First-principles data

SrPdAuSi2 in No. 119, +1.2% axial strain in the [110] direction / rev-vdW-DF2 / D(E) averaged from about 0.2 eV below to about 0.2 eV above EF: 0.444 states/eV per atom / strain energy per atom: 0.615 meV/atom / uniaxial stress σ (positive in tension): 0.873 GPa